Computed values

compound; symmetry; measured; functional; result
AlNi₈Y₃; R3m; -; DFT (r2SCAN); "ε′(633 nm) -4.5; absorptive part ε2 of the complex permittivity for 633 nm light 20"
C₁₉H₁₃N; P-1; -; r²SCAN+rVV10; "conduction-band density-of-states effective mass 2.8 m₀; NC (300 K) 1.2e+20 cm^-3; energy of the next conduction band above the lowest one 0.09 eV; effective mass of a hole (m*h) 2.7 m₀; hole density-of-states effective mass 3.7 m₀; VB effective density of states at room temperature 1.8e+20 cm^-3"
PtIr₂RhLa₆; R3; -; DFT (r2SCAN); "⟨V_Bader⟩(La) 27.7 Å³; ⟨V_Bader⟩(Rh) 32.6 Å³; ⟨V_Bader⟩(Ir) 35.0 Å³; ⟨V_Bader⟩(Pt) 34.9 Å³"
C₁₁H₅AuCl₂F₅N; P-1; -; r²SCAN with spin–orbit coupling; "spin-orbit-induced spin splitting in the valence band 0.00 meV; α (VB spin splitting) 0.00 eV Å; energy separation of the spin-split conduction bands 0.00 meV; conduction-band spin-splitting constant α 0.00 eV Å"
HgP₂; P2₁/c; -; DFT (r2SCAN); energy separation between the two highest valence bands 0.23 eV
AuCa₂N; Cmcm; -; DFT (r2SCAN); "ε2 at 3 eV excluding the intraband (Drude) term 7.3; ε2 at 5 eV excluding the intraband (Drude) term 4.6"
VCrC; P3m1; -; DFT (r2SCAN); "unscreened free-carrier plasma energy ħω_p 3.78 eV; lowest bulk plasmon energy 12.31 eV; absorptance averaged over the solar spectrum in the opaque limit 40 %; T_vis of a 10 nm film 14 %; mean imaginary part of the interband dielectric function from 800 to 2500 nm 41"
RuRhAl2; Fm-3m; -; DFT (r2SCAN); "average net Bader charge per Ru atom -2.10 e; average net Bader charge per Rh atom -2.08 e; average net Bader charge per Al atom 2.09 e"
TlMn2O4; C2/c; -; r²SCAN+U; "Tl-6s N(EF) per eV per Tl atom 0.075; Tl-6p N(EF) per eV per Tl atom 0.017; Mn-3d N(EF) per eV per Mn atom 0.20; O-2p N(EF) per eV per O atom 0.11"
ZnBaGeO₄; P6₃; -; DFT (r2SCAN); energy separation between the two highest valence bands 0.00 eV
Sn₂InCoTe; P4/mmm; -; r²SCAN+rVV10; "⟨V_Bader⟩(Co) 14.8 Å³; ⟨V_Bader⟩(In) 21.9 Å³; ⟨V_Bader⟩(Sn) 23.5 Å³; ⟨V_Bader⟩(Te) 37.4 Å³"
SnRh₂LaAs; P4/nmm; -; DFT (r2SCAN); "Vzz at the La nucleus -2.69 ×10²¹ V/m²; EFG asymmetry (La) 0.00; magnitude of the La quadrupole coupling constant 13.4 MHz; highest zero-field quadrupole resonance frequency of the La nuclei 2.87 MHz; Vzz at the Sn nucleus -3.69 ×10²¹ V/m²; EFG asymmetry (Sn) 0.00"
YRhBN; P4/nmm; -; DFT (r2SCAN); "per-atom electron population of the occupied Y(4d) states 1.6; normalized first moment of the occupied Y 4d projected density of states about EF -3.83 eV; per-atom electron population of the occupied Rh(4d) states 8.2; normalized first moment of the occupied Rh 4d projected density of states about EF -3.14 eV; per-atom electron population of the occupied B(2p) states 2.1; normalized first moment of the occupied B 2p projected density of states about EF -4.73 eV"
VY₃Li₄O₈; C2; -; r²SCAN+U; "Vzz at the V nucleus 7.51 ×10²¹ V/m²; EFG asymmetry (V) 0.60; magnitude of the V quadrupole coupling constant 9.45 MHz; highest zero-field quadrupole resonance frequency of the V nuclei 1.95 MHz"
InCa₃O; Pm-3m; -; DFT (r2SCAN); "ε2 at 3 eV excluding the intraband (Drude) term 10; ε2 at 5 eV excluding the intraband (Drude) term 3.8"
Cs3K2PuF9; P-3m1; -; r²SCAN+U; "depth of the opposite-spin VBM below the overall VBM 0.19 eV; energy separation between the spin-up and spin-down conduction band minima 0.97 eV"
CuRb₆Si₂O₈; P-1; -; r²SCAN+U; "per-atom electron population of the occupied Rb(4p) states 6.0; occupied Rb 4p band centre relative to the VBM -10.23 eV; per-atom electron population of the occupied Cu(3d) states 9.3; occupied Cu 3d band centre relative to the VBM -3.70 eV; per-atom electron population of the occupied Si(3p) states 0.9; occupied Si 3p band centre relative to the VBM -3.64 eV"
ThB₄O₈; C2/c; -; DFT (r2SCAN); "average net Bader charge per Th atom 2.89 e; average net Bader charge per B atom 2.44 e; average net Bader charge per O atom -1.58 e"
TaIrAl; I4mm; -; DFT (r2SCAN); "minimum iridium–aluminum bond distance d_min 2.57 Å; minimum tantalum–iridium bond distance d_min 2.79 Å"
In₂Ag₃La₄; C2/m; -; DFT (r2SCAN); "elastic constant C11 76.2 GPa; elastic constant C12 34.2 GPa; elastic constant C13 33.2 GPa; elastic constant C22 81.4 GPa; elastic constant C23 36.9 GPa; elastic constant C33 72.6 GPa"
Cd₂MgCs₂Te₄; C2/m; -; r²SCAN+rVV10; "Vzz at the Cs nucleus -3.44 ×10²¹ V/m²; EFG asymmetry (Cs) 0.57; magnitude of the Cs quadrupole coupling constant 0.285 MHz; highest zero-field quadrupole resonance frequency of the Cs nuclei 0.059 MHz; Vzz at the Mg nucleus 2.28 ×10²¹ V/m²; EFG asymmetry (Mg) 0.13"
PdY₂Se; Cmcm; -; DFT (r2SCAN); "Y-4d N(EF) per eV per Y atom 0.82; Pd-4d N(EF) per eV per Pd atom 0.12; Se-4p N(EF) per eV per Se atom 0.071"
FeNa₆Br₆Cl₂; Fm-3m; -; r²SCAN+U+rVV10 shifted to the HSE06 gap; "optical absorption edge at 10 μm⁻¹ (direct transitions only) 5.20 eV; direct optical absorption coefficient α at λ = 589 nm 0.00 per μm; η_max of an ideal 0.5 μm thick solar cell (direct transitions only) 0.0 %"
Pt₃FeKO₈; Cm; -; DFT (r2SCAN); "per-atom electron population of the occupied O(2p) states 4.9; occupied O 2p band centre relative to the VBM -4.26 eV"
β-SnF₂; -; SnF2 (monoclinic, C2/c): bulk modulus 17.19 GPa (single crystal, 293 K, adiabatic, Hill average of single-crystal constants, ultrasonic pulse); DFT (r2SCAN); bulk modulus B0 13 GPa
NiCa₂; C2/m; -; r²SCAN+rVV10; "ε′(633 nm) -5.7; absorptive part ε2 of the complex permittivity for 633 nm light 13"
NiCoSb; P4/nmm; -; hybrid DFT (HSE06); calculated electronic band gap 0.00 eV
InNa₅S₄; P2₁/m; -; DFT (r2SCAN); energy separation between the two highest valence bands 0.15 eV
AlNiCo₃Ge₃; R3; -; DFT (r2SCAN); elastic constant C15 7.0 GPa
MnRb₂Br₅; I4mm; -; r²SCAN+U+rVV10; "effective mass of conduction electrons within the a–b plane 1.8 m₀; electron effective mass me* along the c direction 30 m₀"
ThLa₂CaN₄; I4/mmm; -; DFT (r2SCAN); r2SCAN band gap before spin-orbit correction 0.51 eV
CaAgTiP₃O₁₂; R3c; -; DFT (r2SCAN); "G-modulus 45.6 GPa; Young modulus 120 GPa; Poisson ratio (ν) 0.32; calculated density 3.36 g/cm3; bulk modulus (K) 112 GPa; universal anisotropy factor AU 0.10"